Within DFT (PBEsol), SrMnBi2 (P4/nmm, tetragonal) is found to have a formation energy from the elements of -0.33 eV/atom.

Ca2Sb (I4/mmm) was studied in PBE+D3 (remark: doubtful: it includes the strain energy of another functional's geometry), where its formation energy from the elements equals -0.97 eV/atom.

HfTi3AlN3 (P-3m1, trigonal) was studied in DFT-LDA, where its formation energy from the elements equals -1.78 eV/atom.

W2SeTe3 (P-6m2) was studied in rev-vdW-DF2, where its formation energy from the elements equals -0.16 eV/atom.

Sc2O3 (scandium oxide) (P42/mcm, tetragonal) was studied in MACE-MPA-0 (machine-learned potential), where its formation energy from the elements equals -3.28 eV/atom. In the lab, Sc2O3 (C-type, Ia-3) shows a formation enthalpy of -1906 kJ/mol.

Within DFT (PBE), PbGe (F-43m) is found to have a formation energy from the elements of 0.25 eV/atom.

CrNbC2 (R-3m, rhombohedral) was studied in DFT (PBE), where its formation energy from the elements equals -0.22 eV/atom.

Ge2Mn3O8 (P21/c, monoclinic) was studied in PBE+U, where its formation energy from the elements equals -2.04 eV/atom.